B20 NiSi, neutral Si vacancy, periodic cell with 32 atoms
functional: RPBE
mean density of states in a window of roughly ±0.4 eV centred on EF: 0.367 states/eV per atom

Al in Fm-3m, Ag substituting for Al, 1 in 27
functional: PBE
mean density of states in a window of roughly ±0.4 eV centred on EF: 0.372 states/eV per atom

Hf3TiN4 in Pm-3m, substitutional C on the N site (next to 4 Hf and 2 Ti), 1 of 16 replaced
functional: LAK
mean density of states in a window of roughly ±0.4 eV centred on EF: 0.350 states/eV per atom

Co3NiSi4 in P21
functional: r2SCAN
mean density of states in a window of roughly ±0.4 eV centred on EF: 0.351 states/eV per atom

rock-salt VC in Fm-3m, substitutional Ti on the vanadium site, dopant: Ti, 12.5%
functional: PBE
mean density of states in a window of roughly ±0.4 eV centred on EF: 0.486 states/eV per atom

TaMn2 in P63/mmc, Mg substituting for Mn (site 1 of 2), 1 in 24
functional: PBE
mean density of states in a window of roughly ±0.4 eV centred on EF: 1.289 states/eV per atom
spin polarization near the Fermi level: 2.51 %
cell spin magnetic moment: 8.489 μ_B
largest atomic spin magnetic moment: 0.866 μ_B

AlVC2 in P3m1, neutral Al on the vanadium site (5-fold site), periodic cell with 32 atoms
functional: PBE
mean density of states in a window of roughly ±0.4 eV centred on EF: 0.172 states/eV per atom

In2GaAs2Sb in P3m1, neutral Sb vacancy, periodic cell with 24 atoms
functional: RPBE
mean density of states in a window of roughly ±0.4 eV centred on EF: 0.159 states/eV per atom